Q: What does TASK on r2SCAN geometries give for SiC (polytype 4H, P63mc) with 7.6×10²⁰ cm⁻³ of Ti impurities at 1.56% occupancy of the C sublattice (neutral dopant in a periodic supercell, quasi-cubic site with 4 Si neighbors, undoped r2SCAN lattice parameters, Cs site symmetry, without SOC) (remark: not checked against measurements)?
A: The computed mean energy of the second-lowest Ti d level in the gap (above the valence band edge) is 1.93 eV, the computed bottom of the second-lowest Ti d level in the gap (above the valence band edge) is 1.82 eV, the computed top of the second-lowest Ti d level in the gap (above the valence band edge) is 2.01 eV, the filling of the second-lowest Ti d level in the gap is 100 % and the share on Ti of the second-lowest Ti d level in the gap is 49 %.